| crystal | space group | system | functional | remark | result |
|---|---|---|---|---|---|
| (111) surface of TiN with a full NH overlayer where the next nitrogen layer would lie | - | surface N atom (bonded to H and 3 Ti, and to Al of the adsorbate; donating an H bond to N; 0.2 Å above the adsorbate-free surface's top heavy atom) beside intact adsorbed AlMe2(OiPr), θ = 1.08 nm⁻² | r²SCAN+rVV10 | an idealized termination | length of the N–H bond 1.04 Å; minimum bond distance r_min(N–Ti) 2.11 Å; longest N–Ti bond length 2.25 Å; length of the N-Al bond to the adsorbed species 1.98 Å; H-to-acceptor separation in the H bond donated to nitrogen 2.11 Å |
| HfO2 | Pca21 | F on O's site next to Sc on Hf's site, charge +1, spin 1/2, on the O site with 3 Hf at a mean 2.10 Å, about C1 symmetry, nucleus: Sc with 6 O at 2.08 to 2.27 Å and 1 F at 2.15 Å, part of the defect, 2.27 Å from the atom with the most spin | PBEsol on HSE06 geometries | a lower, rearranged state exists; the electron may be partly the host's own | Voronoi atomic spin population ρ -0.006 electrons |
| loss of one H atom from adsorbed CH₃CH(CH₃)OH to the Mo(110) surface, leaving CH₃CH(CH₂)OH* and H*, at a chlorine precoverage of 8.0 atoms per nm² | - | slab area 1.12 × 10⁻¹⁴ cm² per cell | harmonic transition-state theory on RPBE//rev-vdW-DF2 | the barrier may be too high, as the path starts above the reactants' lowest state; the layer rearranges into a higher form than its reference, and a lower one may exist; may be too fast, as any rise to the separated fragments isn't counted | log10 of the reactive uptake coefficient at 300 °C, excluding site blocking by the layer -29.0 |
| amorphous 2:1:3 indium-gallium-zinc oxide | - | O atom (bonded to 2 Ga and 2 Zn; 3.20 Å from the defect) at interstitial H (charge +1; as a hydroxyl; nearest metals Zn at 2.3 Å, Zn at 2.5 Å, Zn at 2.5 Å, Zn at 2.6 Å and Ga at 2.8 Å) | r2SCAN | not checked against measurements; a learned potential made the glass; without the cell's charged background, about 0.2 eV higher per unit of positive charge; with the core hole its sign may differ | O 1s binding energy shift without final-state effects, relative to the O average in the defect-free film -0.45 eV; O 1s binding energy shift without final-state effects, relative to the same atom in the absence of the defect 0.07 eV |
| bixbyite In₂O₃ | - | Ag substitutional on In, charge +1, spin 1/2, on the In site with 6 O at a mean 2.18 Å, about Ci symmetry, nucleus: Ag with 6 O at 2.04 to 2.24 Å, part of the defect and with the most spin | r²SCAN on HSE06 geometries | - | Voronoi atomic spin population ρ 0.300 electrons |
| amorphous indium gallium oxide with an atomic In:Ga ratio of 2:1 | - | In atom (bonded to 5 O; to 6 O without the defect; 3.92 Å from the defect) at interstitial H (charge -1; as H on metal; nearest metals Ga at 1.6 Å, In at 2.1 Å, In at 2.6 Å, In at 3.2 Å and In at 3.5 Å) | r2SCAN | not checked against measurements; a learned potential made the glass; usually not the lowest form at this charge; without the cell's charged background, about 0.2 eV higher per unit of positive charge; with the core hole its sign may differ | In 1s binding energy shift without final-state effects, relative to the In average in the defect-free film 0.33 eV; In 1s binding energy shift without final-state effects, relative to the same atom in the absence of the defect -0.05 eV |
| amorphous In-Ga oxide (In:Ga = 1:2) | - | O atom (bonded to 1 In and 2 Ga; 2.68 Å from the defect) at an O vacancy holding one H (charge +1; as H on metal; the missing O was bonded to 1 In and 2 Ga; nearest metals Ga at 1.7 Å, In at 2.0 Å, Ga at 2.6 Å, Ga at 3.3 Å and In at 3.4 Å) | r2SCAN | such values missed their lab check; a learned potential made the glass | ¹⁷O quadrupole coupling constant (C_Q) 5.01 MHz; EFG asymmetry parameter η 0.88 |
| RuAl | Pm-3m | Cr migration by the vacancy mechanism, on Al's site, paired with a vacancy of Al | PBEsol on r²SCAN geometries | not checked against measurements; activation energies built on it missed their lab check | activation energy for migration in three dimensions 3.54 eV; maximum saddle-point energy of the dopant-moving jumps, with the lowest dopant–vacancy pair as zero 3.54 eV |
| a-InGaZnO₄ with 6.9 surface OH sites per nm² | - | band of the wag of SiH2 bonded to two O (one mode per cell) at the reacting site after the step O-SiH2(NHtBu)* + H2O → O-SiH2(OH)* + tBuNH2 (earlier: SiH2(NHtBu)2 binds at O-H and loses NHtBu as tBuNH2), computational cell 1.2 nm² in area | r²SCAN+rVV10 | not checked against measurements; one small patch, and a learned potential made the glass; the product may have lower forms | infrared intensity per cell for polarization perpendicular to the surface 18 km/mol |
| an adlayer of CO on Ir(100) | - | 1.19 nm² cell | rev-vdW-DF2 | - | WF at 0.8 per nm² 5.89 eV; mean net charge per adsorbate from Bader analysis, coverage 0.8 per nm² -0.13 e; WF at 3.4 per nm² 6.12 eV; mean net charge per adsorbate from Bader analysis, coverage 3.4 per nm² -0.13 e; WF at 6.7 per nm² 6.39 eV; mean net charge per adsorbate from Bader analysis, coverage 6.7 per nm² -0.13 e |
| SiH2I2 adsorbed on bare rutile TiO2(110) | - | coverage 0.87 per nm², reacted: split into SiH2I (on O and Ti) and I (on Ti), 1 I-Si bond opened | rev-vdW-DF2//r²SCAN+rVV10 | not checked against measurements; depends on the slab's thickness; other products may be lower | adsorption energy with surface reaction, referenced to the gas-phase molecule (exothermic negative) -1.99 eV |
| reaction Co(iPr-dad)2* → Co(CH3CH(CH3)NCHCNCH(CH3)CH3)(iPr-dad)* + H* on Co/Si-terminated CoSi(100) precovered with 1.9 N(CH3)2 per nm² | - | 1.56 nm² cell, iPr-dad: 1,4-diisopropyl-1,4-diazabutadiene | r²SCAN+rVV10//rev-vdW-DF2 | the same calculation in rev-vdW-DF2 missed its lab check on clean surfaces' barriers; the energy of spin polarization is rev-vdW-DF2's; the slab's lower magnetic state isn't used | Ea from the adsorbed reactant 0.80 eV; ΔETS relative to the clean surface (gas-phase reference for both) 0.52 eV |
| gaseous Sn(Me-amd)2⁻ | - | doublet, rearranged, anion of: bis(N,N'-dimethylacetamidinato)tin | ωB97X-D3(BJ) | the ion is at best metastable | Hirshfeld atomic charge of Sn 0.04 e; Hirshfeld Nα − Nβ for the Sn atom 0.76 |
| alpha-Al₂O₃ | - | Y–Zr defect pair (Y_Al–Zr_Al), charge -1, spin 1, about C1 symmetry, nucleus: Al with 6 O at 1.73 to 2.05 Å, 3.64 Å from the atom with the most spin | r²SCAN on HSE06 geometries | the isotropic part lacks core polarization | ²⁷Al isotropic hyperfine coupling constant 10.4 MHz; ²⁷Al anisotropic hyperfine constant b (A∥ = a + 2b) 0.70 MHz |
| hexagonal TiB₂ | P6/mmm | Cl interstitial migration, highest TS for 2D diffusion in the (001) plane, Cl coordination: 4 B + 2 Ti | r2SCAN | rough, from a coarse k-mesh | defect relaxation volume 21.2 Å3 |
| cubic InP | F4̄3m | recoiling P atom, coordination 4 In, 144-atom box, 0 K, recoil angle ≈3° to [1̄1̄1̄] and 3° to a PKA-to-neighbor bond vector, impact parameter b = 0.1 Å for In 2.5 Å ahead | r²SCAN molecular dynamics | - | peak kinetic energy of any non-PKA atom (6.91 eV recoil) 3.0 eV; peak kinetic energy of any non-PKA atom (8.29 eV recoil) 3.7 eV; peak kinetic energy of any non-PKA atom (9.95 eV recoil) 4.6 eV; peak kinetic energy of any non-PKA atom (11.9 eV recoil) 5.6 eV; peak kinetic energy of any non-PKA atom (14.3 eV recoil) 7.0 eV; peak kinetic energy of any non-PKA atom (15.7 eV recoil) 7.8 eV |